Calculated properties

Aluminum on the nickel site (site 2 of 5) in Mn2CoPtNi8 (P2/m, No. 10) (6.25% Al) was studied in r²SCAN, where its lattice constant a equals 5.104 Å, its lattice constant b equals 3.561 Å, its lattice constant c equals 8.080 Å, its mean distance from the doped site to its 12 nearest neighbours equals 2.571 Å and its change in volume per atom equals 0.978 %.
HfZr4TiN6 (Pm, No. 6) was studied in r²SCAN, where its lattice constant a equals 5.548 Å, its lattice constant b equals 3.200 Å and its lattice constant c equals 7.829 Å.
As substituting for Sn in RhSn2 (I4/mcm) (1 in 16) was studied in r²SCAN, where its lattice constant a equals 6.393 Å, its lattice constant c equals 5.728 Å, its mean distance from the doped site to its 15 nearest neighbours equals 3.207 Å and its change in volume per atom equals -0.972 %.
Ruthenium on the copper site in wurtz-stannite Cu2HgSiS4 (1 in 8) was studied in r²SCAN, where its lattice constant a equals 7.625 Å, its lattice constant b equals 6.477 Å, its lattice constant c equals 6.290 Å, its mean distance from the doped site to its 4 nearest neighbours equals 2.385 Å and its change in volume per atom equals 1.058 %.
Within r²SCAN, HfGe (Cmcm, No. 63) is found to have a lattice constant a of 3.754 Å, a lattice constant b of 10.03 Å, a lattice constant c of 3.850 Å, a density of 11.51 g/cm³, a mean distance to the nearest neighbour of 2.660 Å and a shortest distance between two atoms of 2.634 Å.
CuPS (Pnma, No. 62) was studied in r²SCAN, where its lattice constant a equals 11.08 Å, its lattice constant b equals 3.547 Å and its lattice constant c equals 5.282 Å.
Within r²SCAN, Th2NAsO (P3m1, No. 156) is found to have a lattice constant a of 4.058 Å and a lattice constant c of 6.995 Å.
Within r²SCAN, platinum on the cobalt site (14-fold site) in Co5Al6 (C2/m, No. 12) (1 in 15) is found to have a lattice constant a of 6.891 Å, a lattice constant b of 12.03 Å, a lattice constant c of 4.025 Å, a mean distance from the doped site to its 14 nearest neighbours of 2.656 Å and a change in volume per atom of 1.487 %.
Arsenic on the bismuth site in Pt9In2Bi (P4/mmm, No. 123) (1 in 4) was studied in r²SCAN, where its lattice constant a equals 4.023 Å, its lattice constant c equals 12.24 Å, its mean distance from the doped site to its 12 nearest neighbours equals 2.875 Å and its change in volume per atom equals -0.635 %.
Within r²SCAN, hafnium on the niobium site in NbRhCu4 (F-43m, No. 216) (1 in 4) is found to have a lattice constant a of 6.743 Å, a mean distance from the doped site to its 16 nearest neighbours of 2.844 Å and a change in volume per atom of 0.722 %.
Ga6AlCN6 (C2, No. 5) (middle pair) was studied in r²SCAN, where its lattice constant a equals 4.474 Å, its lattice constant b equals 32.01 Å, its lattice constant c equals 4.468 Å and its shortest distance between the two C atoms equals 4.678 Å.
Within r²SCAN, Sc substituting for Ca in CaTi2O4 (Cmcm) (1 in 6) is found to have a lattice constant a of 3.059 Å, a lattice constant b of 9.680 Å, a lattice constant c of 10.02 Å, a mean distance from the doped site to its 6 nearest neighbours of 2.202 Å and a change in volume per atom of -0.767 %.